[GGA-PBEsol] Na2BaSnCl6 (R3), on the lattice of Na2SrSnCl6: frequency of the lowest Γ-point optical mode (negative values denote imaginary frequencies) = 56.99 1/cm
[r²SCAN] In5NAs3Sb (R3m): frequency of the lowest Γ-point optical mode (negative values denote imaginary frequencies) = 28.03 1/cm
[SevenNet-l3i5+D3(BJ) (machine-learned potential)] MgBi2Te4 (R-3m): frequency of the lowest Γ-point optical mode (negative values denote imaginary frequencies) = 32.09 1/cm
[MACE-MPA-0 (machine-learned potential)] MgCd3STe3 (Pm): frequency of the lowest Γ-point optical mode (negative values denote imaginary frequencies) = 28.48 1/cm